4H-SiC, point defect Mn$_\text{Si}$, 4H polytype, charge -2, spin 5/2, on the hexagonal site of Si, about C3v symmetry, nucleus: Mn with 4 C at 2.06 to 2.07 Å, part of the defect and with the most spin by DD-PBE0 on HSE06 geometries → net spin on the atom (in its Voronoi cell) 4.238 electrons
c-Si, nearest-neighbor H$_\text{i}$–Sn$_\text{Si}$ pair, charge 0, spin 1/2, about C3v symmetry, nucleus: Si with 4 Si at 2.35 to 2.36 Å, 3.95 Å from the atom with the most spin, mean of 3 alike by DD-PBE0 on HSE06 geometries (remark: this charge is never the stable one; sensitive to the k-mesh) → net spin on the atom (in its Voronoi cell) 0.024 electrons
low quartz (SiO$_{2}$), nearest-neighbor P$_\text{Si}$–N$_\text{O}$ pair, charge -1, spin 1/2, about C1 symmetry, nucleus: Si with 4 O at 1.60 to 1.62 Å, 2.99 Å from the atom with the most spin by PBEsol on HSE06 geometries (remark: this charge is never the stable one) → net spin on the atom (in its Voronoi cell) 0.004 electrons
InGaZnO4 (P2/m), Pt on Ga's site, Ga and Zn ordered in rows, charge +2, spin 1/2, about C1 symmetry, nucleus: Pt with 5 O at 1.85 to 2.03 Å, part of the defect and with the most spin by DD-PBE0 on HSE06 geometries → net spin on the atom (in its Voronoi cell) 0.454 electrons
zinc-blende GaP (F-43m), interstitial H, charge 0, spin 1/2, about C3v symmetry, nucleus: P with 4 Ga at 2.36 to 2.37 Å, 2.37 Å from the atom with the most spin, mean of 3 alike by DD-PBE0 on HSE06 geometries (remark: this charge is never the stable one) → net spin on the atom (in its Voronoi cell) 0.042 electrons
ZB InP, point defect V$_\text{P}$, charge +2, spin 1/2, about C3v symmetry, nucleus: In with 3 P at 2.51 Å, with the most spin, mean of 3 alike by PBEsol on HSE06 geometries (remark: this charge is never the stable one) → net spin on the atom (in its Voronoi cell) 0.157 electrons
monoclinic ordered Hf$_{0.5}$Zr$_{0.5}$O$_{2}$ (Pc, No. 7), point defect Fe$_\text{Hf}$, polar orthorhombic phase, Hf and Zr in alternate (001) planes, charge -1, spin 5/2, about C1 symmetry, nucleus: Hf with 7 O at 2.03 to 2.30 Å, 3.71 Å from the atom with the most spin by PBEsol on HSE06 geometries → net spin on the atom (in its Voronoi cell) 0.007 electrons
zincblende Si$_{0.5}$Ge$_{0.5}$, point defect Cu$_\text{Si}$, an ordered alloy, charge 0, spin 1/2, about Cs symmetry, nucleus: Si with 4 Ge at 2.40 Å, 6.07 Å from the atom with the most spin by r²SCAN on HSE06 geometries (remark: not the lowest state that a search found; not HSE06's ground state; probably depends on the cell's size; a mean over unlike nuclei or directions; sensitive to the k-mesh) → net spin on the atom (in its Voronoi cell) 0.015 electrons
beta-Si$_{3}$N$_{4}$ (P6$_{3}$/m, No. 176), nearest-neighbor H$_\text{i}$–C$_\text{Si}$ pair, charge 0, spin 1/2, about Cs symmetry, nucleus: Si with 4 N at 1.72 to 1.77 Å, 2.72 Å from the atom with the most spin, mean of 2 alike by DFT-HSE06 (remark: this charge is never the stable one) → net spin on the atom (in its Voronoi cell) 0.009 electrons, net s spin on the atom (in its PAW sphere) 0.003 electrons, net p spin on the atom (in its PAW sphere) 0.003 electrons, net d spin on the atom (in its PAW sphere) 0.002 electrons
baddeleyite (ZrO$_{2}$), point defect Fe$_\text{Zr}$, charge -1, spin 5/2, about C1 symmetry, nucleus: Fe with 6 O at 1.96 to 2.34 Å, part of the defect and with the most spin by PBEsol on HSE06 geometries → net spin on the atom (in its Voronoi cell) 4.048 electrons
monoclinic HfO$_{2}$, point defect Au$_\text{Hf}$, charge -2, spin 1/2, about C1 symmetry, nucleus: Hf with 7 O at 2.05 to 2.29 Å, 3.04 Å from the atom with the most spin by DFT-HSE06 → net spin on the atom (in its Voronoi cell) -0.001 electrons, net d spin on the atom (in its PAW sphere) -0.001 electrons